DFT results

rev-vdW-DF2 run on HI adsorbed on CH2CHCH2-precovered Mo(110) with 2.7 CH2CHCH2 per nm², surface cell area 1.12 nm² finished: shortest adsorbate-to-substrate I–Mo bond distance = 2.80 Å, I–H bond distance in the adsorbate = 1.82 Å